the gas-phase dissociative electron attachment e⁻ + ZnClI → ZnI + Cl⁻
functional: B2GP-PLYP-D3(BJ)//ωB97X-D3(BJ)
remark: not checked against measurements
thermochemical threshold energy at 0 K: 0.73 eV

Si2N2O (space group Cmc21), N on O's site next to interstitial H, charge 0, atom: Si with 4 N at 1.71 to 1.73 Å, 1.7 Å from the defect
functional: r²SCAN
Bader charge of Si (ground state): 3.09 e
change in the Bader charge of Si (from the perfect crystal): -0.04 e

a-Si₃N₄ with 4.3 NH₂/nm² and 4.3 NH/nm², inhibitor layer of chlorotrimethylsilane (bound by SiMe3Cl + H* → SiC3H9* + HCl), 1.16 nm² of surface per supercell
functional: ωB97M-V//r2SCAN+rVV10
remark: r2SCAN+rVV10 missed its lab check on layers' densities and losses; one patch of a glass that a learned potential made; the full layer is unfavourable at 200 °C and 100 Pa; the slab has a lower form; this layer may not form
reaction energy per added molecule (from 1.7 to 2.6 per nm²): 0.41 eV
reaction energy per added molecule (from 2.6 to 3.4 per nm²): 0.86 eV

process HF + Sn(OH)₂(CH₃)(OSn(OH)₂(CH₃)) → SnF(OH)₂(CH₃) + Sn(OH)₃(CH₃) in the aqueous phase, 1 M undissociated species in pure water, implicit solvent only
functional: r2SCAN-D4/SMD//B3LYP-D4
remark: checked against only a few measurements; the continuum hydrates HF too weakly
Gibbs energy of reaction at 25 °C: -46.9 kJ/mol

Ru(0001), with a quarter layer of O in hcp hollows (2×2), surface Ru atom (bonded to H and 9 Ru; 1.2 Å below the adsorbate-free surface's top heavy atom) beside reacted SiH2(NMe2)2 (split into C4H12N2Si (on O and Ru) and 2 × H (on Ru)), coverage 0.99 per nm²
functional: r2SCAN ΔSCF on r2SCAN+rVV10 geometries
remark: its lab check passed, but had no case like this; other products may be lower
core-level Ru 3d5/2 binding energy (from the Fermi level, calibrated to one measured line): 279.46 eV
core-level Ru 3d5/2 binding-energy shift (relative to the substrate's own line): -0.53 eV
initial-state part of the Ru 3d5/2 shift (relative to the substrate's own line): -0.46 eV
final-state (screening) part of the Ru 3d5/2 shift (relative to the substrate's own line): -0.07 eV

La-Nb co-doped m-ZrO₂ (P21/c), 3.12 cat% La and 3.12 cat% Nb, unstressed, disorder represented by a single Zr₃₀LaNbO₆₄ quasirandom cell
functional: GGA-PBEsol
remark: not checked against measurements
mean optical permittivity: 5.36

AlSb (space group F-43m), Mo on Al's site
functional: r2SCAN+rVV10
distance from the Mo atom to its nearest neighbour, Sb (charge +1): 2.69 Å
displacement of the Mo atom from the lattice site (charge +1): 0.12 Å
distance from the Mo atom to its nearest neighbour, Sb (charge 0): 2.70 Å
displacement of the Mo atom from the lattice site (charge 0): 0.07 Å
distance from the Mo atom to its nearest neighbour, Al (charge -2): 2.64 Å
displacement of the Mo atom from the lattice site (charge -2): 2.54 Å

gas-phase reaction Si(NMe2)3(OAc) → Si(NMe2)3 + OAc
functional: a collision-limit estimate on ωB97M-V//PBE0-D3(BJ)
remark: not checked against measurements
log10 of an upper bound on the high-pressure rate constant in s⁻¹ (200 °C): -38.5
log10 of an upper bound on the high-pressure rate constant in s⁻¹ (300 °C): -28.2
log10 of an upper bound on the high-pressure rate constant in s⁻¹ (400 °C): -20.9

La,Ce-codoped polar orthorhombic (Pca2_1) ZrO₂ with La on 6.25% and Ce on 3.12% of the cation sites and compensating vacancies on 1.56% of the O sites, σ = 0, Zr₂₉La₂CeO₆₃ SQS (one configuration), monodomain, direction 1 = longest axis, direction 3 = +P defined from the fluorite structure
functional: LDA
remark: not checked against measurements
piezoelectric constant e33: -1.71 C/m²
piezoelectric constant e31: -0.51 C/m²
piezoelectric constant e32: -1.56 C/m²
piezoelectric constant e15: -0.05 C/m²
piezoelectric constant e24: 0.82 C/m²

CrB-type ScSi (space group Cmcm), (011) top surface, current along [100], single crystal with fully diffuse surfaces
functional: r2SCAN + a Boltzmann size-effect model
remark: not checked against measurements; its bulk resistivity comes from a calculation that missed its lab check
thin-film resistivity at 295 K (5 nm thick): 114 μΩ cm
thin-film resistivity at 295 K (10 nm thick): 80.8 μΩ cm
thin-film resistivity at 295 K (20 nm thick): 63.4 μΩ cm

single Sr atom on free-standing ML 1T-SnS₂ with a top-bottom S vacancy pair at the shortest possible separation, adsorbed state, 46-atom supercell of the sheet
functional: r2SCAN+rVV10
highest filled level relative to the vacuum (on the atom's side): -4.60 eV
lowest empty level relative to the vacuum (on the atom's side): -3.61 eV

gas-phase reaction CoCp(CO) + HOSiH2OSiH2OH → CoH(OSiH2OSiH2OH)Cp(CO), second reactant: a molecular model of a pair of neighbouring silanols; surface modeled: silica
functional: ωB97M-V//ωB97X-D3(BJ)
remark: not checked against measurements; a proton relay through the neighboring OH wasn't searched, and can be far lower
activation enthalpy at 298 K (from separated reactants, triplet path): 105.4 kJ/mol

aqueous cleavage of the Si-F bond of Si(OSiH3)3-F (a cluster model of fluorinated SiO2) by water (helped by F⁻), plus 3 explicit H2O, etchant conc. 1 M, proceeding associatively
functional: PBE0-D3(BJ)/SMD//B3LYP-D4
remark: this method missed its lab check; the change with temperature is unreliable
log10 of the Eyring rate per bond in s⁻¹ (80 °C, 1 mol/L of etchant): 2.4

rutile GeO2 (space group P42/mnm), vacancy of Ge next to interstitial H, charge -3
functional: r²SCAN
Bader charge of O (one atom 1.4 Å from the defect's centre): -1.32 e
Bader charge of O (one atom 1.9 Å from the defect's centre): -1.28 e
Bader charge of O (one atom 2.0 Å from the defect's centre): -1.22 e
Bader charge of O (mean over 2 atoms 2.1 Å from the defect's centre): -1.25 e
Bader charge of O (one atom 2.5 Å from the defect's centre): -1.27 e
Bader charge of Ge (one atom 2.6 Å from the defect's centre): 2.58 e

P21/c ZrO₂ co-doped with 6.25% Gd and 6.25% Sc on the cation sublattice, charge-compensated by vacancies on 3.12% of O sites, unstressed, disorder represented by a single Zr₂₈Gd₂Sc₂O₆₂ quasirandom cell
functional: GGA-PBEsol
remark: not checked against measurements
mean optical permittivity: 5.14

amorphous In-Ga-Zn-O (In:Ga:Zn = 1:3:6), Zn atom (bonded to 4 O at 1.88 to 1.99 Å), quenched structure 1, no defects
functional: r2SCAN with semicore states
remark: such values missed their lab check; a learned potential made the glass
quadrupole coupling C_Q of ⁶⁷Zn: -17.6 MHz

the gas-phase reaction RhO2 → RhO + O
functional: ωB97M-V//PBE0-D3(BJ)
remark: not checked against measurements
reaction enthalpy at 298 K: 363.4 kJ/mol

amorphous In-Ga-Zn-O (In:Ga:Zn = 2:1:2), O atom (bonded to 1 In, 1 Ga and 1 Zn; 2.77 Å from the defect) at an O vacancy (charge 0; the missing O was bonded to 2 In, 1 Ga and 1 Zn; nearest metals Zn at 1.5 Å, In at 1.9 Å, Ga at 2.5 Å, In at 2.6 Å and Zn at 3.1 Å)
functional: r²SCAN
remark: such values missed their lab check; a learned potential made the glass
quadrupole coupling C_Q of ¹⁷O: 4.96 MHz
field-gradient asymmetry η: 0.20

cubic GaAs (space group F4̄3m, cubic), P substituting for As at the (111) coherent twin boundary, twinned by rotation, not reflection, net charge 0
functional: r2SCAN (VASP)
remark: not checked against measurements
segregation energy (on the site nearest the fault plane, negative if bound): 0.008 eV
segregation energy (on the lowest site near the fault, negative if bound): 0.000 eV

amorphous SiO2 with 4.1 OH per nm², carrying the product of O-H* + RuCp2 → O-Ru(C5H5)* + CpH, H2 adsorbed, cell footprint 1.45 nm², gas pressure set to 10 Pa
functional: transition-state theory on optB88-vdW//r2SCAN+rVV10
remark: not checked against measurements; one patch of a glass that a learned potential made; the precursor's own reaction is doubtful; the slab has a lower form
log10 of the equilibrium fractional coverage by the intact molecule, ignoring reactions (250 °C): -7.9

4-atom Cu cluster on bare Si0.5Ge0.5(100), with buckled dimers (p(2×2)), unreacted adsorbed state
functional: HSE06+D3(BJ)//r2SCAN+rVV10
remark: the same calculation in r2SCAN+rVV10 missed its lab check; an atom lies within the surface
energy of the heaped or upright form less the flat-lying form: 0.38 eV

wurtzite AlN doped with 8.33% Sc on the cation sites, (0001) thin film, in-plane biaxial strain +1%, one Al₄₄Sc₄N₄₈ quasirandom supercell, homogeneous ferroelectric switching along the path through the planar h-BN-like configuration
functional: r2SCAN+rVV10
spontaneous polarization (half the charge switched along c): 124.2 μC/cm²
mean travel of the anions relative to the cations: 1.113 Å
effective charge of an anion over its travel: -3.01 e

the transition state of the gas-phase silylation Ni(acac)2 + SiH4 → Ni(SiH3)(acac) + Hacac, triplet path; Hacac: acetylacetone (enol), acac: acetylacetonate
functional: ωB97X-V
magnitude of the imaginary frequency: 895 cm-1
Ni-H distance (additional bond between the two reactants): 1.80 Å
Ni-H Mayer bond order (additional bond between the two reactants): 0.18
total Hirshfeld charge on the first reactant's atoms: 0.07 e
net spin population on the first reactant's atoms: 1.83

gaseous Hf(NCO)(NMe2)3
functional: PBE0-D3(BJ)
shortest Hf-N distance (centre to ligand): 2.014 Å
longest Hf-N distance (centre to ligand): 2.074 Å
intrinsic atomic orbital charge on the central Hf: 1.39 e
Bader charge on the central Hf: 2.47 e